Crystal; Case; Functional; Remark; Initial-state contribution to the defect-induced N 1s binding-energy shift of an atom 0.2 Å from the defect's center [eV]; Defect-induced N 1s core-level binding energy shift (initial-state approximation, mean of 3 atoms at 1.6 Å from the defect centre) [eV]; Defect-induced chemical shift of the gallium 2p binding energy (initial state, one atom, lower-valued of 2 environments at 3.0 Å from the defect centre) [eV]; Defect-induced ΔEB(Ga 2p) (initial state, one atom 3.0 Å from the defect center, higher of 2 distinct values there) [eV]; Defect-induced initial-state Ga 2p binding-energy shift for one atom 3.1 Å from the defect center (3rd highest value among 3 site types at that distance) [eV]; Defect-induced Ga 2p BE shift without final-state effects (one atom 3.1 Å from the defect center, 2nd highest signed value of the 3 site types there) [eV]
Al2O3 on (0001) GaN; "Ga vacancy (charge +3; 6.1 Å into the GaN from the interface at the Ga face (0001) of GaN; nearest its centre are N at 0.2 Å, N at 1.6 Å and N at 1.6 Å) in a stack"; PBEsol on HSE06 geometries; "atoms' shifts narrowly missed their lab check; one small model of the interface; the glass has partly ordered; atoms move off their sites"; 4.69; 2.22; 0.94; 1.25; 0.90; 0.96